We ran ωB97X-D3(BJ) on the gas-phase conversion of TaBr5 to TaBr4I via protonolysis by HI with release of HBr and found that its bond length r(Ta–Br) (reactant 1, reacting bond) is 2.46 Å, its Mayer bond order of the reacting Ta-Br bond in the first reactant is 1.15, its Hirshfeld charge q_Ta in reactant 1 is 0.48 e, its H–I interatomic distance for the bond undergoing reaction in the second reactant is 1.61 Å and its Mayer bond order in reactant 2 of the H–I bond involved in the reaction is 0.99.

We ran optB88-vdW//rev-vdW-DF2 on AlF* + H* → Al* + HF* on Al/Rh-terminated RhAl(110) (remark: this method puts whole depositions too far uphill) and found that its energy change of the surface reaction, each species adsorbed on its own is 2.50 eV.

When the gas-phase reaction TaH3Cp2 → TaHCp2 + H2 is calculated with PBE0-D3(BJ) (remark: not checked against measurements), the ΔHr(T = 298 K) is 129.2 kJ mol⁻¹ and the ΔS_reaction (T = 298 K, P = 1 bar) is 143 J/(mol K).

When a Zn atom (in C2H5Zn; bonded to C, and to 2 O of the surface) of the adsorbed product of the step O-H* + ZnEt2 → O-ZnEt* + C2H6 on amorphous InGaZnO4 with 6.9 OH per nm² (coverage 0.86 per nm²) is calculated with r2SCAN ΔSCF on r2SCAN+rVV10 geometries (remark: its lab check passed, but had no case like this; one small patch, and a learned potential made the glass; the surface is metastable, as it has a lower form; the product may have lower forms), the Zn 2p3/2 BE shift from the substrate signal is 1.03 eV, the initial-state contribution to the Zn 2p3/2 core-level shift relative to the substrate peak is 1.02 eV and the relaxation contribution to the Zn 2p3/2 chemical shift with respect to the substrate peak is 0.01 eV.

When the gas-phase reaction InCl3 + HF → InFCl2 + HCl is calculated with ωB97M(2)//PBE0-D3(BJ) (remark: not checked against measurements), the 298 K reaction enthalpy is 52.9 kJ mol⁻¹.

When a H interstitial defect paired with a F interstitial defect (H_i–F_i) in monoclinic HfO2 (net spin 1 μB at charge -1 and 0 μB at charge -2, in a metastable form at charge -1) is calculated with DD-r2SCAN (remark: one charge is never the lowest (negative U); the pair isn't bound at some charges; such values missed their lab check), the Franck–Condon shift dFC in charge state -1, from the geometry of charge state -2 is 1.73 eV, the S (q = -1, from the q = -2 geometry) is 49, the 1D effective phonon energy ħΩ, charge -1, -1/-2 CCD is 32 meV, the Franck–Condon shift dFC in charge state -2, from the geometry of charge state -1 is 2.19 eV, the S (q = -2, from the q = -1 geometry) is 52 and the 1D effective phonon energy ħΩ, charge -2, -1/-2 CCD is 39 meV.

We ran r2SCAN+rVV10 on the reaction O-[C4H12NSi]* + HfCl4 → O-HfCl3* + [C4H12NSi]Cl at a full inhibitor layer of bis(dimethylamino)dimethylsilane (bound by SiMe2(NMe2)2 + H* → SiC4H12N* + C2H7N; 1.8 per nm²), less one molecule per cell, on amorphous Al2O3 with 7.2×10¹⁴ OH/cm² (1.11 nm² cell) (remark: not checked against measurements; an unconfirmed saddle; one patch of a glass that a learned potential made; the slab has a lower form) and found that its TS energy relative to separated reactants is 0.00 eV and its activation energy from the adsorbed state is 2.67 eV.

When H interstitial in amorphous In-Zn-O (In:Zn = 1:3) is calculated with HISS (remark: a learned potential made the glass; not checked against measurements; only 7 of 28 sites gave a value; in r2SCAN it would probably ionise first at some sites; a larger cell would probably lower r2SCAN's barrier at most sites), the inter-site standard deviation of the lowest single-step barrier, metal-bound H to hydroxyl, charge -1 is 0.42 eV.